First-principles data

We ran r2SCAN on Au2Pd3Ba [P6/mmm] and found that its shear modulus is 42.0 GPa, its Young's modulus is 111 GPa, its Poisson ratio is 0.32, its density is 11.5 g/cm³, its hydrostatic bulk modulus is 103 GPa and its universal anisotropy index is 0.19.
We ran r2SCAN on Hf4C3S [R-3m] and found that its shear modulus is 140 GPa, its Young's modulus is 342 GPa, its Poisson ratio is 0.22, its density is 11.8 g/cm³, its hydrostatic bulk modulus is 201 GPa and its universal anisotropy index is 0.08.